| formula | symmetry | case | method | remark | result |
|---|---|---|---|---|---|
| Mg3O4V | P2/c | - | HISS | - | net moment 0.00 μB per atom |
| As2LaPt2Sr | P-3m1 | - | r2SCAN meta-GGA | - | resistivity at 300 K 24.6 μΩ cm |
| CMoNNb | R3m | under an applied pressure of 2.5 GPa | rMS-RPBEl | - | calculated band gap 0.00 eV |
| AuPt2Zn | I-4m2 | (001) plane strained biaxially by -3% | DFT (PBEsol) | without LO-TO splitting | top optical phonon 183 cm⁻¹ |
| Mg4N6NbTa | C2 | - | r²SCAN+D3(BJ)-ATM | - | hole mass (harmonic mean over directions) 0.524 m_e; highest zone-centre vibration of the computed cell 729.9 cm⁻¹ |
| MnSi2 | P6422 | - | r2SCAN meta-GGA | - | volume 11.5 Å³ per atom |
| CdCu2Zn2Se5 | R3m | - | TASK | - | density of states within about 0.2 eV of the Fermi level 0.457 states/eV per atom |
| As4Ge3Sc2SiZr2 | Fmm2 | - | r2SCAN meta-GGA | - | density of states within about 0.4 eV of the Fermi level 0.494 states/eV per atom; highest zone-centre vibration of the computed cell 259.0 cm⁻¹; energy of mixing from ScZrGe2As2 and ScZrSi2As2 in the P4mm structure 2.939 meV/atom |